{"formula": "α-cristobalite SiO2(101) surface with 4.9 single silanol groups per nm²", "case": "band of the O-H stretch of hydrogen-bonded OH bonded to Si (the higher in wavenumber of 2 such; one mode per cell) at the reacting site after the step Hf-O-H* + ZnEt2 → Hf-O-ZnEt* + C2H6 (earlier: HfCl4 binds at O-H and loses Cl as HCl, then H2O replaces the grafted group's Cl with OH, releasing HCl (three times)), A_cell = 1.6 nm²", "xc": "GGA-PBEsol", "remark": "another conformer than in r2SCAN+rVV10; the product may have lower forms", "avg. bond length (stretching bonds) [Å]": 1.004}